Simulation summary

Pnma Pd₃B (010) grown on R3̄m GST124 (0001) by r2SCAN+rVV10 -> minimum atom–atom distance between film and substrate 2.63 Å, interfacial dipole energy -0.0692 eV
Fd3̄m TiW (111) [bcc (111)] grown on P3̄m1 CaMg₂Sb₂ (0001), fit 4 by r2SCAN+rVV10 -> minimum atom–atom distance between film and substrate 2.76 Å, interfacial dipole energy 0.359 eV